1. rhombohedral HgMg17Si9 (R3), temperature: 300, bands: hse06, carriers: holes, doping: 19: perturbation theory (r2SCAN) ε∞ used in AMSET 14.6
2. monoclinic Pt6Si5 (P2_1/m): r2SCAN shear modulus 78 GPa, tensile modulus 207 GPa
3. CaY2O4 (Fd-3m): r2SCAN magnetic moment per atom 0.00 Bohr magnetons per atom
4. rhombohedral Mg20Ag3Lu6Li3S32 (R32): r2SCAN incompressibility 74 GPa